Simulation summary

MgZnO2 (Pmc21) with Ta on 6.25% of the Mg sites (1.3×10²¹ cm⁻³), ordered alloy, periodic array of neutral dopants, at the undoped r2SCAN lattice, site symmetry 1, no spin-orbit coupling; DFT-r2SCAN (remark: not checked against measurements; another form is close in energy, and other methods may prefer it); Fermi level relative to the conduction band minimum of the undoped host at the same electron concentration with a jellium background 1.101 eV
(-111)-oriented monoclinic HfO2 with a bare surface, band of the rock of CH3 bonded to Si (mixed with the antisymmetric Si-C stretch of CH3 bonded to Si; the 3rd highest in wavenumber of 3 such; 3 modes per cell) at the reacting site after the step SiMe3Cl → SiMe3* + Cl*, 1.3 nm² surface cell; DFT-PBEsol (remark: not checked against measurements; the product may have lower forms; rough, from few k-points); absolute IR intensity A per cell (E ∥ surface, both directions summed) 12 km/mol
reaction Rh(EtCp)(CO)2* + H* → Rh(CO)2* + EtCpH* on Rh(111) precovered with 10.2 H per nm², 1.57 nm² cell, EtCpH: 1-ethylcyclopentadiene; optB88-vdW//rev-vdW-DF2 (remark: the same calculation in rev-vdW-DF2 missed its lab check on clean surfaces' barriers; the barrier may be too high, as the path starts above the reactants' lowest state; the clean surface's value is doubtful; the clean surface's cell may differ in width); ΔEa,app (covered − clean), with gas-phase reference states 1.08 eV
InAl3As4 (P-43m), P on In's site, an ordered alloy; DFT-r2SCAN; P–As nearest-neighbour bond length for charge +2 2.39 angstrom; magnitude of the P displacement from its lattice site for defect charge +2 0.03 angstrom; P–As nearest-neighbour bond length for charge 0 2.53 angstrom; magnitude of the P displacement from its lattice site for defect charge 0 0.01 angstrom; P–As nearest-neighbour bond length for charge -1 2.42 angstrom; magnitude of the P displacement from its lattice site for defect charge -1 1.13 angstrom
wurtzite AlN (P63mc), Hf on Al's site next to a vacancy of Al, charge 0, spin 1, about Cs symmetry, nucleus: N with 4 Al at 1.89 to 1.90 Å, 2.89 Å from the atom with the most spin, mean of 2 alike; PBEsol on HSE06 geometries; ¹⁴N isotropic hyperfine coupling constant 1.36 MHz; ¹⁴N dipolar HFCC A_dip (A∥ = A_iso + 2A_dip) 1.19 MHz; ¹⁴N NQCC -0.09 MHz; ∫(ρ↑ − ρ↓) dV over the atom's Voronoi cell 0.043 electrons
Ir(111) with one fcc-bound O atom per four top-layer Ir atoms (2×2 periodicity), surface Ir atom (bonded to O and 9 Ir, and to Co of the adsorbate; 1.1 Å below the adsorbate-free surface's top heavy atom) beside intact adsorbed Co(CO)3(NO), 0.98 nm⁻² coverage; PBEsol ΔSCF on r²SCAN+rVV10 geometries (remark: its lab check passed, but had no case like this; partly dissociated, with a bond stretched by over 18%; at best metastable, as a reacted form is lower); Ir 4f7/2 BE (vs. EF, one-point calibration to experiment) 60.77 eV; Ir 4f7/2 CLS relative to the substrate component -0.04 eV
lone Cu adatom on biaxially stretched single-layer WSe2 (3% tensile strain); HSE06//r²SCAN+rVV10 (remark: the same calculation in r2SCAN+rVV10 missed its lab check on barriers); lowest-barrier direction's hop activation energy 0.188 eV
InF3(01-12), ligand transfer F* + HBr → Br* + HF, which hands Br to a top In atom (originally bonded to 6 F), 1.17 nm² cell; r²SCAN+rVV10; interatomic Br-In distance in the activated complex (bond made by the reaction) 2.96 angstrom; interatomic H-F distance in the activated complex (bond made by the reaction) 1.67 angstrom; hydrogen-bromine distance in the transition-state geometry, for the bond that breaks 1.46 angstrom; F–In distance at the saddle point, shorter of two bonds broken by the reaction 2.08 angstrom; F-In distance at the transition state, a bond that the reaction breaks, longer of two 2.40 angstrom; lower bound for the TS imaginary mode (magnitude) 82 cm^-1